* GaNiTa4 (I422, #97): DFT-r2SCAN field gradient Vzz (Ta) -8.44 ×10²¹ V/m², field gradient's asymmetry (Ta) 0.59, quadrupole coupling size (Ta) 647 MHz, highest NQR line (Ta) 134 MHz, field gradient Vzz (Ni) 2.95 ×10²¹ V/m², field gradient's asymmetry (Ni) 0.00